Computed values

amorphous In-Ga-Zn-O (In:Ga:Zn = 2:3:1), O atom (neighbours Zn at 1.96 Å (which has 4 O), In at 2.11 Å (5 O), In at 2.23 Å (6 O), In at 2.46 Å (5 O); 2.14 Å from the defect) at an O vacancy (charge +2; the missing O was bonded to 2 In and 1 Ga; nearest metals In at 1.7 Å, Ga at 2.1 Å, In at 2.5 Å, Ga at 2.8 Å and Zn at 3.0 Å) by r2SCAN ΔSCF (remark: not checked against measurements; a learned potential made the glass; includes a lasting rearrangement of the glass; without the cell's charged background, about 0.2 eV higher per unit of positive charge) => O 1s binding energy relative to the average for oxygen in the defect-free film 0.60 eV
amorphous phase of GeSe, reaction Ge-Se + H2O → Ge-OH + H-Se of one molecule with one Ge-Se bond, one bond selected for low E_TS, r = 2.52 Å, CN(attacked Ge) = 3 Se, CN(leaving Se) = 2 Ge, θ(Ge–Se–Ge) = 89° by r2SCAN+rVV10 (remark: a learned potential made the glass) => zero-point correction ΔE_ZPE for the intact molecule adjacent to the bond before reaction (vs. isolated molecule and pristine glass) 0.06 eV
arsenic vacancy (V_As) in the vicinity of the HfO2/GaAs(110) interface, 3.1 Å deep in GaAs, measured from interface 1 (upper (110) face of GaAs against HfO2), 4 Ga neighbours by HSE06 hybrid DFT (remark: one site in one model; the defect moves or rebonds away from this site) => total spin magnetic moment (q = +1) 0.00 Bohr magnetons, minimum gallium–gallium separation across the vacancy in the +1 charge state 3.48 Å
bare amorphous InGaZnO4, etch step *In + *OH + HF(g) → *In-F + H2O(g) (HF turning OH into H2O, with its F going to In; once the site has reacted with 1 HF), 1.16 nm² cell by r2SCAN+rVV10 (remark: not checked against measurements; a higher saddle may lie on the way; one patch of a glass that a learned potential made) => maximum energy climb along the path through desorption, from any state to a later one 0.45 eV
interstitial O near the Al2O3/As-terminated In0.5Ga0.5As(001) interface, 3.1 Å into the In0.5Ga0.5As from interface 1, the upper As-terminated (001) face of In0.5Ga0.5As against Al2O3, bonded to 1 As + 1 Ga at charge 0, bonded to 1 Al + 1 Ga at charge -2 by HSE06 hybrid DFT (remark: one site in one model; one charge is only metastable; its depth differs with its charge; this method missed its lab check; includes rebonding) => mass-weighted displacement ΔQ between charge states 0 and -2 20.6 amu^½ Å
clean Co(0001), band of the C-N stretch of NH bonded to C and two Co (one mode per cell) at the reacting site after the step aniline → NHPh* + H* (aniline dissociates at a bond to H), cell area 0.8 nm² by r2SCAN+rVV10 (remark: the product may have lower forms) => mean bond length ⟨r⟩ of the stretching bonds 1.392 Å, Cartesian interatomic force constant along the bond 24.4 eV/Å², contribution of the assigned motion to the band 57 %
amorphous In-Ga-Zn-O (In:Ga:Zn = 1:2:1), O atom (bonded to 2 Ga and 1 Zn; 3.44 Å from the defect) at interstitial H (charge -1; as a hydroxyl; nearest metals Zn at 2.5 Å, Zn at 2.5 Å, Ga at 2.6 Å, Ga at 2.6 Å and Ga at 2.9 Å) by r2SCAN meta-GGA (remark: not checked against measurements; a learned potential made the glass; metals trap two of the electrons, and in HSE06 such forms are almost never as stable as charge +1; includes a lasting rearrangement of the glass; without the cell's charged background, about 0.2 eV higher per unit of positive charge; with the core hole its sign may differ) => ΔE_B(O 1s, initial state) with respect to the pristine-film O average -0.83 eV, O 1s BE shift (initial state only, same atom, defective minus pristine) -0.10 eV
dissociation of adsorbed CH3CH2OH into adsorbed CH2CH2OH and H on F-precovered Rh(111) (9.9 F atoms per nm²), surface cell area 1.01 nm² by rev-vdW-DF2 => C-H bond length in the transition state (breaking bond) 1.69 Å, ν‡ (magnitude of the imaginary frequency, fixed slab) 507 1/cm, Q_ads^TS (Bader, net) 0.32 e, zero-point energy correction to the forward activation energy -0.16 eV